Formula & Space group & System & Functional & Remark & Result \\
\hline
Nb2Ru5SnB2 & #127 & - & r²SCAN & - & plasma frequency 3.10 eV; rms Fermi velocity 3.98 ×10⁵ m/s; resistivity times mean free path 21.6 ×10⁻¹⁶ Ω m²; lowest plasma frequency 1.37 eV; highest plasma frequency 5.00 eV; resistivity times mean free path along best axis 8.78 ×10⁻¹⁶ Ω m² \\
SbTe2 & #164 & 121Sb Mössbauer spectrum & r²SCAN+rVV10 & - & isomer shift against InSb (Sb) -3.84 mm/s; quadrupole coupling (Sb) -2.10 mm/s; field gradient Vzz (Sb) 4.79 ×10²¹ V/m²; field gradient's asymmetry (Sb) 0.00 \\
ZrMo2Fe9 & #166 & - & r²SCAN & - & mean Bader basin volume (Zr) 13.9 Å³; mean Bader basin volume (Mo) 16.3 Å³; mean Bader basin volume (Fe) 12.6 Å³ \\
Y4Bi2PTe & #10 & - & r²SCAN+rVV10 & metallic, and in good metals electrons carry most of the heat & bulk over shear modulus 1.59; longitudinal sound speed 4.32 km/s; transverse sound speed 2.52 km/s; mean sound speed 2.80 km/s; Debye temperature 273 K; minimum lattice thermal conductivity 0.56 W/(m K) \\